First-principles data

crystal & symmetry & theory & result \\
\hline
La8AsP3S4 & R-3m & r2SCAN+rVV10 & imaginary part of the dielectric constant due to interband transitions at 0.5 eV 2.4; imaginary part of the dielectric constant due to interband transitions at 0.75 eV 0.92; imaginary part of the dielectric constant due to interband transitions at 1 eV 0.43; imaginary part of the dielectric constant due to interband transitions at 1.25 eV 0.24; imaginary part of the dielectric constant due to interband transitions at 1.5 eV 0.22; imaginary part of the dielectric constant due to interband transitions at 2 eV 0.70 \\
CuMgAs2 & Fmmm & r²SCAN & imaginary part of the dielectric constant due to interband transitions at 0.5 eV 51; imaginary part of the dielectric constant due to interband transitions at 0.75 eV 34; imaginary part of the dielectric constant due to interband transitions at 1 eV 29; imaginary part of the dielectric constant due to interband transitions at 1.25 eV 24; imaginary part of the dielectric constant due to interband transitions at 1.5 eV 16; imaginary part of the dielectric constant due to interband transitions at 2 eV 7.1 \\
RuFe2Si & F-43m & r²SCAN & imaginary part of the dielectric constant due to interband transitions at 3 eV 14; imaginary part of the dielectric constant due to interband transitions at 5 eV 9.0 \\
Au7CuCa2 & P-4m2 & r²SCAN & imaginary part of the dielectric constant due to interband transitions at 0.5 eV 73; imaginary part of the dielectric constant due to interband transitions at 0.75 eV 34; imaginary part of the dielectric constant due to interband transitions at 1 eV 23; imaginary part of the dielectric constant due to interband transitions at 1.25 eV 19; imaginary part of the dielectric constant due to interband transitions at 1.5 eV 14; imaginary part of the dielectric constant due to interband transitions at 2 eV 11 \\
FeB-type PtNd & - & r²SCAN & imaginary part of the dielectric constant due to interband transitions at 0.5 eV 47; imaginary part of the dielectric constant due to interband transitions at 0.75 eV 41; imaginary part of the dielectric constant due to interband transitions at 1 eV 34; imaginary part of the dielectric constant due to interband transitions at 1.25 eV 22; imaginary part of the dielectric constant due to interband transitions at 1.5 eV 14; imaginary part of the dielectric constant due to interband transitions at 2 eV 13 \\
RuNi4Nb & F-43m & r²SCAN & imaginary part of the dielectric constant due to interband transitions at 0.5 eV 133; imaginary part of the dielectric constant due to interband transitions at 0.75 eV 94; imaginary part of the dielectric constant due to interband transitions at 1 eV 53; imaginary part of the dielectric constant due to interband transitions at 1.25 eV 43; imaginary part of the dielectric constant due to interband transitions at 1.5 eV 38; imaginary part of the dielectric constant due to interband transitions at 2 eV 33 \\
Ga2V3N & P4132 & r²SCAN & imaginary part of the dielectric constant due to interband transitions at 0.5 eV 88; imaginary part of the dielectric constant due to interband transitions at 0.75 eV 64; imaginary part of the dielectric constant due to interband transitions at 1 eV 50; imaginary part of the dielectric constant due to interband transitions at 1.25 eV 34; imaginary part of the dielectric constant due to interband transitions at 1.5 eV 24; imaginary part of the dielectric constant due to interband transitions at 2 eV 20 \\
Ag5Pd6Sb & Immm & r²SCAN & imaginary part of the dielectric constant due to interband transitions at 0.5 eV 68; imaginary part of the dielectric constant due to interband transitions at 0.75 eV 48; imaginary part of the dielectric constant due to interband transitions at 1 eV 33; imaginary part of the dielectric constant due to interband transitions at 1.25 eV 23; imaginary part of the dielectric constant due to interband transitions at 1.5 eV 20; imaginary part of the dielectric constant due to interband transitions at 2 eV 15 \\
Bi4Au5Cu & I4 & r²SCAN & imaginary part of the dielectric constant due to interband transitions at 3 eV 11; imaginary part of the dielectric constant due to interband transitions at 5 eV 5.3 \\
Al3PtSr2 & P63/mmc & r²SCAN & imaginary part of the dielectric constant due to interband transitions at 3 eV 15; imaginary part of the dielectric constant due to interband transitions at 5 eV 5.7 \\
Ag3IrY4 & R-3m & r²SCAN & imaginary part of the dielectric constant due to interband transitions at 0.5 eV 62; imaginary part of the dielectric constant due to interband transitions at 0.75 eV 40; imaginary part of the dielectric constant due to interband transitions at 1 eV 22; imaginary part of the dielectric constant due to interband transitions at 1.25 eV 14; imaginary part of the dielectric constant due to interband transitions at 1.5 eV 12; imaginary part of the dielectric constant due to interband transitions at 2 eV 7.9 \\
Ru5Ta2Si & Pbam & r²SCAN & imaginary part of the dielectric constant due to interband transitions at 3 eV 32; imaginary part of the dielectric constant due to interband transitions at 5 eV 16 \\